DFT results

## tantalum disilicide (TaSi₂) (P6₂22), vacancy-assisted palladium migration, on the Ta sublattice, in a pair with one Ta vacancy
PBEsol on r2SCAN geometries results
remark: the same calculation in r2SCAN missed its lab check; an upper bound
activation energy for diffusion with a frozen-in vacancy concentration: 5.27 eV

## N₆Ta₅ (P6₃/mcm), Co_{N}
RPBE on r2SCAN geometries results
remark: not checked against measurements
E_sol(Co) vs. bulk Co and N₂: 2.92 eV